Simulation summary

We ran r²SCAN+SOC on holes in w-BN (P63mc) and found that its S at carrier concentration 1e+18 cm⁻³ and T = 600 K is 636 μV K⁻¹, its S at carrier concentration 1e+19 cm⁻³ and T = 600 K is 438 μV K⁻¹, its S at carrier concentration 1e+20 cm⁻³ and T = 600 K is 244 μV K⁻¹ and its S at carrier concentration 1e+21 cm⁻³ and T = 600 K is 89 μV K⁻¹. We ran HSE06+SOC on holes in Ca2P2S6 (P21/c) and found that its S at carrier concentration 1e+18 cm⁻³ and T = 600 K is 761 μV K⁻¹, its S at carrier concentration 1e+19 cm⁻³ and T = 600 K is 563 μV K⁻¹, its S at carrier concentration 1e+20 cm⁻³ and T = 600 K is 365 μV K⁻¹ and its S at carrier concentration 1e+21 cm⁻³ and T = 600 K is 169 μV K⁻¹.